First-principles data

When ZnS (P63mc) (at 5 GPa) is calculated with PBEsol, the effective mass of electrons is 0.18 m_0. Experimentally, ZnS (phase not stated) at ambient pressure has an electron mass of 0.27 m_e (300 K, zincblende and wurtzite not distinguished).